According to transition-state theory on r2SCAN+rVV10, bis(ethylbenzene)molybdenum adsorbed on a full inhibitor layer of bis(dimethylamino)dimethylsilane (bound by SiMe2(NMe2)2 + H* → SiC4H12N* + C2H7N; 2.1 per nm²) on amorphous SiO2 with 4.1 OH/nm² (1.45 nm² cell) (remark: not checked against measurements; one patch of a glass that a learned potential made; the slab has a lower form; with estimated vibrations) has a Arrhenius activation energy of molecular desorption (250 °C) of 0.62 eV, a log10 of the prefactor of molecular desorption in s⁻¹ (250 °C) of 18.4, a log10 of the rate constant of molecular desorption in s⁻¹ (150 °C) of 11.0 and a log10 of the rate constant of molecular desorption in s⁻¹ (250 °C) of 12.5.